With ωB97M-V/SMD//B3LYP-D4, we obtain for the second transition state in the aqueous cleavage of the Si-Si bond of SiH3-SiH3 (a cluster model of silicon) by HF2⁻ (1 further explicit water, etchant at 1 mol/L, associative path; at this point: Si-Si breaks and 2 H transfers) a Wiberg bond index of the Si–Si bond to the leaving group of 0.06, a partial charge on the central Si from IAO population analysis of 1.08 e and an IAO charge q(Si) of the leaving atom of -0.01 e.
Calculations on the second transition state in the aqueous oxidation of the Si-Si bond of SiH(OSiH3)2-SiH3 (a cluster model of silicon's native oxide) by ClO⁻ (3 further explicit waters, etchant at 1 mol/L, multistep oxidation; at this point: Si-O forms, Si-Si breaks and O-Cl breaks) with ωB97M-V/SMD//B3LYP-D4 yield a Wiberg bond index of the Si–Si bond to the leaving group of 0.74, a partial charge on the central Si from IAO population analysis of 1.29 e and an IAO charge q(Si) of the leaving atom of 0.30 e.
With ωB97M-V/SMD//B3LYP-D4, we obtain for the first intermediate in the aqueous cleavage of the Si-Si bond of Si(SiH3)2(OH)-SiH3 (a cluster model of silicon) by OH⁻ (no further explicit waters, etchant at 1 mol/L, associative path; at this point: adduct) a Wiberg bond index of the Si–Si bond to the leaving group of 0.90, a partial charge on the central Si from IAO population analysis of 0.84 e and an IAO charge q(Si) of the leaving atom of 0.27 e.
Calculations on the transition state in the aqueous cleavage of the Si-Si bond of SiH(SiH3)2-SiH3 (a cluster model of silicon) by HF (2 further explicit waters, etchant at 1 mol/L, direct path with no adduct; at this point: Si-F forms, Si-Si breaks and 3 H transfers) with ωB97M-V/SMD//B3LYP-D4 yield a Wiberg bond index of the Si–Si bond to the leaving group of 0.20, a partial charge on the central Si from IAO population analysis of 0.65 e, an IAO charge q(Si) of the leaving atom of -0.15 e and a Si-F WBO (bond being formed) of 0.52.
With ωB97M-V/SMD//B3LYP-D4, we obtain for the transition state in the aqueous oxidation of the Si-Si bond of Si(SiH3)F2-SiH3 (a cluster model of silicon) by H2O2 (no further explicit waters, etchant at 1 mol/L, one-step oxidation; at this point: 2 Si-O bonds form, Si-Si breaks, O-O breaks and H transfer) (remark: a closed shell was kept, though an open one is lower; probably too high, as this functional overestimates saddles with a long O-O bond) a Wiberg bond index of the Si–Si bond to the leaving group of 0.66, a partial charge on the central Si from IAO population analysis of 1.32 e, an IAO charge q(Si) of the leaving atom of 0.38 e and a Si-O WBO (bond being formed) of 0.44.
Calculations on the intermediate in the aqueous oxidation of the Si-Si bond of SiH2-Si on an edge of a ten-atom cage cut from silicon and capped with H, as on a (100) face (a cluster model of silicon) by H2O2 with NH3 (3 further explicit waters, etchant at 1 mol/L, its parts already together, multistep oxidation; at this point: adduct) with ωB97M-V/SMD//B3LYP-D4 yield a Wiberg bond index of the Si–Si bond to the leaving group of 0.92, a partial charge on the central Si from IAO population analysis of 0.50 e, an IAO charge q(Si) of the leaving atom of -0.01 e and a bond order (Wiberg) of the new Si–O linkage of 0.34.
With ωB97M-V/SMD//B3LYP-D4, we obtain for the second transition state in the aqueous cleavage of the Si-Si bond of Si(SiH3)3-SiH3 (a cluster model of silicon) by acid hydrolysis with H3O⁺ (3 further explicit waters, etchant at 1 mol/L, dissociative path; at this point: Si-O forms and H transfer) a Wiberg bond index of the Si–Si bond to the leaving group of 0.14, a partial charge on the central Si from IAO population analysis of 0.27 e, an IAO charge q(Si) of the leaving atom of 0.78 e and a Si-O WBO (bond being formed) of 0.15.
Calculations on the first intermediate in the aqueous cleavage of the Si-Si bond of Si(OH)3-SiH2CH3 (a cluster model of carbon-doped silicon) by F⁻ (3 further explicit waters, etchant at 1 mol/L, associative path; at this point: adduct) with ωB97M-V/SMD//B3LYP-D4 yield a Wiberg bond index of the Si–Si bond to the leaving group of 0.86, a partial charge on the central Si from IAO population analysis of 1.54 e, an IAO charge q(Si) of the leaving atom of 0.50 e and a bond order (Wiberg) of the new Si–F linkage of 0.42.